Calculated properties

Task: estimate the HSE06 result for K2Ni3Se4 (space group Fddd).
Answer: calculated band gap 1.69 eV

Q: What does HSE12s give for a (100)-oriented Ta4Ga2N surface (space group Pbam) (10.8 Å thick)?
A: The calculated band gap is 0.00 eV.

Q: What does HSE06 give for a (10-10)-oriented YSc3Ni4 surface (space group R-3m) (5.1 Å thick)?
A: The calculated band gap is 0.00 eV.

Q: What does r²SCAN+SOC give for a (010)-oriented La2ZnSi surface (space group P21/m) (6.2 Å thick)?
A: The calculated band gap is 0.00 eV.

Task: estimate the HSE06 result for a (11-20)-oriented AgSnBi surface (space group R-3m) (9.0 Å thick).
Answer: calculated band gap 0.00 eV

Task: estimate the HISS result for La6CO5 (space group C2/m).
Answer: calculated band gap 0.00 eV

Task: estimate the HSE06 result for a (100)-oriented ordered InGaS2.5Se0.5 surface (space group C2) (18.6 Å thick) (remark: doubtful: the cells may differ in a second way, such as a distortion that only some of them made, so their differences needn't come from the stated change).
Answer: calculated band gap 1.94 eV

Q: What does HSE12s give for ordered Pt3Si0.75Ge0.25 (space group P-42m)?
A: The calculated band gap is 0.00 eV.

Task: estimate the HSE06 result for the (11-20) surface of PdNi5 (space group P-6m2) (3.8 Å film).
Answer: calculated band gap 0.00 eV

Q: What does HSE06+D3(BJ) give for an atomically thin sheet of TaSnS4 (space group C2/m) (number of layers: 3)?
A: The calculated band gap is 0.00 eV.

Task: estimate the HSE06 result for the (010) surface of NbVO5 (space group P21/m) (5.5 Å film).
Answer: calculated band gap 3.88 eV

Q: What does HSEsol give for the (010) surface of AuSn3Sb (space group P21/c) (8.9 Å film)?
A: The calculated band gap is 0.00 eV.

Q: What does mBEEF give for Pt6Pd5Ga (space group Immm)?
A: The calculated band gap is 0.00 eV.

Task: estimate the HSEsol result for the (100) surface of MgCd2SSe2 (space group Immm) (7.8 Å film).
Answer: calculated band gap 1.25 eV

Q: What does HSE06 give for a (010)-oriented Nb3B4 surface (space group Immm) (8.2 Å thick)?
A: The calculated band gap is 0.00 eV.
As measured, bulk Nb3B4 (Immm) has a band gap of 0 eV (metallic, no gap).

Task: estimate the r²SCAN result for CeScSi (space group I4/mmm) (remark: doubtful: the cell isn't fully relaxed).
Answer: calculated band gap 0.00 eV

Task: estimate the HSE06 result for Cu2AgAsS4 (space group C2).
Answer: calculated band gap 0.93 eV

Q: What does HSE06 give for a (100)-oriented Rb2UO4 surface (space group I4/mmm) (10.8 Å thick)?
A: The calculated band gap is 2.76 eV.

Task: estimate the HSE06 result for a (110)-oriented Ti2TaGe surface (space group P4/mmm) (7.0 Å thick).
Answer: calculated band gap 0.00 eV

Task: estimate the HSE06 result for Pd4Ag (space group R-3m).
Answer: calculated band gap 0.00 eV

Q: What does HSE06 give for a (100)-oriented SrNi2Si surface (space group Pmmn) (7.9 Å thick)?
A: The calculated band gap is 0.00 eV.

Q: What does TASK give for a (110)-oriented Y3Te2Se surface (space group I4/mmm) (11.8 Å thick)?
A: The calculated band gap is 0.00 eV.

Q: What does HISS give for an atomically thin sheet of LiH2N (space group C2/c) (number of layers: 3)?
A: The calculated band gap is 4.79 eV.

Q: What does PBEsol give for In3SbTe2 (space group Immm)?
A: The calculated band gap is 0.00 eV.